DFT results

r2SCAN+rVV10, from the optical spectrum predicts that Bi1 Nb1 Ti2 (P4_2/mmc) has a free-carrier plasma frequency ω_p of 3.05 eV.
r2SCAN+rVV10, from the optical spectrum predicts that Li2 Si2 Y1 (I4/mmm) has a free-carrier plasma frequency ω_p of 3.88 eV.
r2SCAN, from the optical spectrum gives Hf1 Sb2 Sc1 Ti2 (I4mm) a free-carrier plasma frequency ω_p of 1.74 eV.
r2SCAN, from the optical spectrum gives Ag3 In1 Zn1 (P2_13) a free-carrier plasma frequency ω_p of 3.82 eV.
PBEsol, from the optical spectrum gives Al1 B2 (P6/mmm) (wavelength: 250, thickness: 10) a free-carrier plasma frequency ω_p of 9.06 eV.
r2SCAN, from the optical spectrum gives As1 Nb1 Ni1 (Pnma) a free-carrier plasma frequency ω_p of 2.19 eV.
r2SCAN+rVV10, from the optical spectrum predicts that TaVC (P2/m) has a free-carrier plasma frequency ω_p of 3.43 eV.
r2SCAN, from the optical spectrum predicts that S1 Zr2 (Pnnm) has a free-carrier plasma frequency ω_p of 1.98 eV.
r2SCAN, from the optical spectrum gives Ga2 Mg1 (P6/mmm) a free-carrier plasma frequency ω_p of 9.83 eV.
r2SCAN, from the optical spectrum predicts that 1T-SiTe2 (P-3m1) has a free-carrier plasma frequency ω_p of 3.62 eV.
r2SCAN, from the optical spectrum gives ZrNbSn (I4/mmm) a free-carrier plasma frequency ω_p of 3.84 eV.
r2SCAN, from the optical spectrum predicts that TiPdGe (P-62m) has a free-carrier plasma frequency ω_p of 1.55 eV.
r2SCAN, from the optical spectrum gives In8 S1 (I4/mmm) a free-carrier plasma frequency ω_p of 5.96 eV.
r2SCAN, from the optical spectrum gives Cu7 In1 (Fm-3m) a free-carrier plasma frequency ω_p of 8.00 eV.
r2SCAN+rVV10, from the optical spectrum predicts that Y10Sn3Te3 (P-62m) has a free-carrier plasma frequency ω_p of 2.24 eV.
r2SCAN+rVV10, from the optical spectrum predicts that In2 La5 (Ibam) has a free-carrier plasma frequency ω_p of 2.36 eV.
PBEsol, from the optical spectrum predicts that B2 Ir3 Sc1 (P6/mmm) (wavelength: 633, thickness: 10) has a free-carrier plasma frequency ω_p of 3.94 eV.
r2SCAN, from the optical spectrum gives PtInGe (P4/nmm) a free-carrier plasma frequency ω_p of 6.00 eV.
r2SCAN, from the optical spectrum gives Pt3 Rh13 (Amm2) a free-carrier plasma frequency ω_p of 7.62 eV.
r2SCAN+rVV10, from the optical spectrum predicts that Li5H4 (P-3m1) has a free-carrier plasma frequency ω_p of 2.71 eV.
PBEsol, from the optical spectrum gives Ti4MoTe4 (I4/m) (wavelength: 633, thickness: 10) a free-carrier plasma frequency ω_p of 2.21 eV.
r2SCAN, from the optical spectrum predicts that N2 Nb1 Zr1 (P4/mmm) has a free-carrier plasma frequency ω_p of 9.17 eV.
r2SCAN, from the optical spectrum gives Cu2 Ni5 V1 (I4/mmm) a free-carrier plasma frequency ω_p of 3.17 eV.
r2SCAN+rVV10, from the optical spectrum predicts that Sb3 Sc4 Te1 (Cmmm) has a free-carrier plasma frequency ω_p of 3.47 eV.
r2SCAN, from the optical spectrum gives Ge2 In1 Te3 (Immm) a free-carrier plasma frequency ω_p of 4.35 eV.
r2SCAN, from the optical spectrum predicts that rock-salt ThN (Fm-3m) (wavelength: 633, thickness: 10) has a free-carrier plasma frequency ω_p of 6.67 eV.
r2SCAN+rVV10, from the optical spectrum gives Cu2 S2 Te1 (C2/m) a free-carrier plasma frequency ω_p of 3.87 eV.
r2SCAN+rVV10, from the optical spectrum predicts that Co7 Fe3 (C2/m) has a free-carrier plasma frequency ω_p of 7.33 eV.
r2SCAN, from the optical spectrum predicts that Cr3 N4 Ti1 (Pm-3m) has a free-carrier plasma frequency ω_p of 4.39 eV.
r2SCAN+rVV10, from the optical spectrum predicts that Ge1 S2 Sc4 (Cmcm) has a free-carrier plasma frequency ω_p of 2.43 eV.
r2SCAN, from the optical spectrum predicts that Co1 Si2 Tm1 (Cmcm) has a free-carrier plasma frequency ω_p of 4.87 eV.
r2SCAN, from the optical spectrum predicts that B1 Fe5 Si2 (I4/mcm) has a free-carrier plasma frequency ω_p of 1.54 eV.